At the r²SCAN level, Cr<sub>2</sub>Os<sub>7</sub>C (P-6m2) shows a bulk modulus of 345 GPa.
At the r²SCAN+rVV10, from the optical spectrum level, PbLuMn<sub>2</sub>Te<sub>8</sub> (P4mm) (wavelength: 633, thickness: 10) shows a plasma energy of the free electrons of 4.66 eV.
According to r²SCAN, Re<sub>8</sub>CuSi<sub>5</sub> (P4/mmm) has a magnetic moment of 0.00 μB/atom.
According to Boltzmann equation in r²SCAN, Ti<sub>2</sub>SnO<sub>6</sub> (P-31m) has a share of the lattice thermal conductivity that is tunnelling between modes at 300 K by the Boltzmann equation in r2SCAN of 7.66 %, a ratio of the best direction's lattice thermal conductivity to the worst's at 300 K by the Boltzmann equation in r2SCAN of 1.04, a lattice thermal conductivity in r2SCAN at 300 K in the worst direction of 7.90 W/(m K), a mean width of the phonons, as a share of their frequency, at 300 K by the Boltzmann equation in r2SCAN of 5.51 % and a mean lattice thermal conductivity at 300 K by the Boltzmann equation in r2SCAN of 8.17 W/(m K).
At the r²SCAN+U with the gap of HSE06, with independent particles level, Sc<sub>3</sub>MoO<sub>6</sub> (R-3) shows a film's extinction coefficient k at 248 nm of 0.16 and a film's refractive index n at 248 nm of 2.46.
At the r²SCAN level, Re<sub>4</sub>Ge<sub>2</sub>Si<sub>5</sub> (P-4c2) (remark: with spin-orbit coupling) shows an energy above competing phases of 55 meV/atom.
At the Boltzmann equation in r²SCAN level, orthorhombic YF<sub>3</sub> (Pnma) (temperature: 300) shows a mean lattice thermal conductivity in r2SCAN at 300 K of 4.3 W/(m K), a lattice thermal conductivity in its worst direction at 300 K by the Boltzmann equation in r2SCAN of 3.10 W/(m K), a ratio of the best direction's lattice thermal conductivity to the worst's at 300 K by the Boltzmann equation in r2SCAN of 1.59, a mean width of the phonons, as a share of their frequency, at 300 K by the Boltzmann equation in r2SCAN of 2.60 % and a share of the lattice thermal conductivity that is tunnelling between modes at 300 K by the Boltzmann equation in r2SCAN of 13.00 %.
At the Boltzmann equation in r²SCAN+rVV10, with In's mass set to 31 level, MgIn2P4 (I-42d) (temperature: 300, grain: 20, mass of: In, mass: 31.0) shows a mean lattice thermal conductivity at 300 K by the Boltzmann equation in r2SCAN, with one element's mass changed of 8.71 W/(m K), a lattice thermal conductivity in its best direction at 300 K by the Boltzmann equation in r2SCAN, with one element's mass changed of 10.31 W/(m K), a lattice thermal conductivity in its worst direction at 300 K by the Boltzmann equation in r2SCAN, with one element's mass changed of 7.90 W/(m K), a ratio of the best direction's lattice thermal conductivity to the worst's at 300 K by the Boltzmann equation in r2SCAN, with one element's mass changed of 1.30, a mean lattice thermal conductivity with one isotope of each element at 300 K by the Boltzmann equation in r2SCAN, with one element's mass changed of 8.74 W/(m K) and a mean width of the phonons, as a share of their frequency, at 300 K by the Boltzmann equation in r2SCAN, with one element's mass changed of 1.17 %.
At the r²SCAN level, CuZnSe<sub>2</sub> (P3m1) shows a formation energy of -0.51 eV/atom.
At the r²SCAN+rVV10 level, GaSbS4 (I-4) shows a volume of 25.1 Å³/atom.
At the r²SCAN level, IrSn<sub>4</sub> (P3<sub>1</sub>21) shows a density of 9.49 g/cm³, an energy above competing phases of 13 meV/atom, a cohesive energy of 4.20 eV/atom and a states at Fermi level of 0.25 per eV per atom.
According to r²SCAN+rVV10, the (100) surface of CsRbCd<sub>3</sub>Te<sub>4</sub> (Ima2) (remark: may be polar) has a surface energy of 0.68 J/m2.
As measured, TiO2 (Pbca) has a formation enthalpy of -941.8 kJ/mol (brookite, 298 K). At the r²SCAN level, brookite (TiO<sub>2</sub>) shows a formation energy of -3.32 eV/atom.
According to r²SCAN, Cu<sub>8</sub>Al<sub>2</sub>Si (C2/m) has a magnetic moment of 0.00 μB/atom.
According to HSE06 with spin-orbit coupling, PbLa<sub>2</sub>Te<sub>4</sub> (I-42d) has a spin splitting at the conduction edge in HSE06 of 34 meV, a band gap with spin-orbit coupling in HSE06 of 1.28 eV, a spin splitting at the valence edge in HSE06 of 0.000 meV, an excess of the least direct gap over the band gap with spin-orbit coupling in HSE06 of 0.01 eV and a valley splitting of the valence edge in HSE06 of 0.000 meV.
At the r²SCAN level, LiCa<sub>3</sub>Ni<sub>4</sub>H<sub>12</sub> (Im-3m) shows a formation energy of -0.47 eV/atom.
According to r²SCAN, the (10-10) surface of In<sub>2</sub>S (P-3m1) has a work function of 3.74 eV.
As measured, GeS2 (phase not stated) has a density of 2.9 g/cm³. According to r²SCAN+D4, GeS2 (P42/nmc) has a density of 3.39 g/cm³ and an energy above competing phases of 29 meV/atom.
At the r²SCAN+U level, ZrWO4 (C2/m) shows a shear modulus of 93.3 GPa and a Young's modulus of 247 GPa.
According to r²SCAN, for the best-conducting or the mean polarisation, Ba2Ag (R-3m) (remark: above a zero of ε1 at 4.04 eV that is too damped to count) has an energy of the lowest plasmon for the best-conducting or the mean polarisation of 5.04 eV.
According to HSE06, with r²SCAN's spin-orbit correction, BaCd2Zn2Se5 (P-4m2) (wavelength: 355, thickness: 2000, diameter: 80, bias: 5, gap: HSE06, bands: semilocal) has a calculated band gap in the photodiode of 2.11 eV.
At the Eliashberg theory (on r²SCAN's linear response, with PBEsol's spin-orbit correction) level, WMo (Cmmm) shows a Sommerfeld coefficient γ in r2SCAN, with any correction for spin-orbit coupling of 2.84 mJ/(mol K²), a superconducting temperature by anisotropic Eliashberg theory in r2SCAN, with any correction for spin-orbit coupling of 0.1 K, an electron-phonon coupling λ of 0.33, a superconducting temperature by isotropic Eliashberg theory of 0.0 K, a product of λ and the phonons' mean square energy in r2SCAN, with any correction for spin-orbit coupling of 174 meV² and a logarithmic mean energy of the phonons that couple in r2SCAN, with any correction for spin-orbit coupling of 21.6 meV.
At the the Bethe-Salpeter equation (on r²SCAN's bands, from G0W0's gap), with any spin-orbit correction level, NaMgScSe<sub>3</sub> (R3m) (gap: G0W0) shows a photon energy of the first bright exciton, with its try's spin-orbit shift of 3.42 eV.
At the r²SCAN+rVV10 level, MoBSe3 (P-3m1) shows a density of 6.06 g/cm³, an energy above competing phases of 6 meV/atom and a cohesive energy of 4.62 eV/atom.